Simulation summary

CH3OH(a) → CH2OH(a) + H(a) on the Si-terminated (110) face of Mo3Si; RPBE//rev-vdW-DF2 (remark: not checked against measurements); reaction energy at infinite separation of the adsorbed species: 0.52 eV